Computed values

- Nb₂O₅ (niobium oxide) (space group #51), -1% biaxial strain in the (001) plane: r²SCAN hole mass (harmonic mean over directions) 1.715 m_e, energy relative to the unstrained cell 3.832 meV/atom, mean in-plane stress, positive in tension -4.647 GPa
- C8H6N2O2Se4 (space group P-1), +0.8% biaxial strain in the (100) plane: rVV10 hole mass (harmonic mean over directions) 0.435 m_e, energy relative to the unstrained cell 0.043 meV/atom, mean in-plane stress, positive in tension 0.082 GPa